Calculated properties

| Compound | Symmetry | System | Theory | Remark | Result |
|---|---|---|---|---|---|
| TaCl5 adsorbed on the clean La2O3(0001) surface of the hexagonal phase | - | intact molecule, surface coverage 0.83 nm^-2 | ωB97M-V//r²SCAN+rVV10 | not checked against measurements | adsorption energy (negative if bound) -3.55 eV |
| monoclinic Al7ScN8 | Cm | Bi substitutional on Sc (Bi_Sc), atomically ordered alloy | r²SCAN | - | Bader charge of the Bi atom in charge state +2 1.96 e; Bader charge of the Bi atom in charge state +1 1.63 e; Bader charge of the Bi atom in charge state 0 1.43 e; Bader charge of the Bi atom in charge state -1 0.92 e |
| gas-phase protolysis Mo(CH2CHCH2)Cp(CO)2 + (CH3)2NNH2 → Mo(CH3N(CH3)NH)Cp(CO)2 + CH3CHCH2 | - | - | transition-state theory with Eckart tunneling on ωB97M-V//ωB97X-D3(BJ) | this method missed its lab check on rates | log10 of the bimolecular rate constant in cm³/(molecule·s) at 100 °C (high-pressure limit) -32.0; log10 of the bimolecular rate constant in cm³/(molecule·s) at 200 °C (high-pressure limit) -28.6; log10 of the bimolecular rate constant in cm³/(molecule·s) at 300 °C (high-pressure limit) -26.3; log10 of the bimolecular rate constant in cm³/(molecule·s) at 400 °C (high-pressure limit) -24.7 |
| m-Hf0.5Zr0.5O2 (space group P21/c) with substitutional La at 3.12% and Gd at 3.12% of cation sites plus charge-compensating vacancies at 1.56% of O sites | - | 0 GPa, Hf15Zr15LaGdO63 quasirandom supercell, single configuration | r²SCAN+rVV10 | - | average bond length of Hf 2.125 angstrom |